Calculations on near-interfacial V_O defect containing 2 added H atoms, a-Al2O3 on a-InGa3Zn2O8 (at a depth of 5.2 Å in amorphous Al2O3 from interface 1) with TASK (remark: one site in one model; one charge is only metastable; the passivant doesn't stay bonded at the defect; the same calculation in HSE06 missed its lab check) yield a transition level above valence band of amorphous InGa3Zn2O8 (+4/+3) of 3.79 eV and a transition level above valence band of amorphous InGa3Zn2O8 (+3/+2) of -0.96 eV.
Calculations on near-interfacial V_O in an amorphous HfO2/InGa3Zn2O8 bilayer, both layers amorphous (at a depth of 6.3 Å in amorphous InGa3Zn2O8 from interface 2, with 3 Ga and 1 Zn nearest neighbors) with HSE06 (remark: one site in one model; the glass itself may hold the carrier; a nearby site is lower; a lower state of another sort isn't counted; a lower structure may be missing; this method missed its lab check) yield a transition level above valence band of amorphous InGa3Zn2O8 (+2/0) of 2.30 eV, a transition level below conduction band of amorphous InGa3Zn2O8 (+2/0) of 0.56 eV, a transition level above valence band of amorphous HfO2 (+2/0) of 2.05 eV and a transition level below conduction band of amorphous HfO2 (+2/0) of 3.51 eV.